Simulation summary

Crystal & Symmetry & Case & Functional & Result \\
\hline
Zn4Cu3 & I4/mmm & - & DFT (PBEsol) & lattice parameter a 2.993 Å; lattice parameter c 19.66 Å; calculated density 8.528 g/cm^3; average nearest-neighbor distance 2.510 Å \\
Mn3CoFe6Ni6 & I4mm & -1.5% uniaxial strain along [001] & HSE06 hybrid DFT & total magnetic moment per atom 2.21 μB/atom \\